Computed values

Formula; System; Functional; Remark; Bader charge of the attacked Zr [e]; Bader charge of the leaving O [e]
a-Zr₂Al₂O₇; reaction Zr-O + HBr → Zr-Br + H-O of one molecule with one Zr-O bond, bond length 2.19 Å (representative site), attacked Zr bonded to 7 O, leaving O bonded to 1 Al and 3 Zr, angles to the bond 101°, 105° and 114°, prior to molecule arrival; r2SCAN+rVV10; a learned potential made the glass; 2.66; -1.44